First-principles data

- MgCdMnF6 (P-31c, #163): r2SCAN+U shifted to the HSE06 gap long-wavelength refractive index 1.49, electronic contribution to the dielectric constant 2.22, RI at 589 nm 1.50, long-wavelength birefringence 0.025, Δn(589 nm) 0.026, Abbe number 71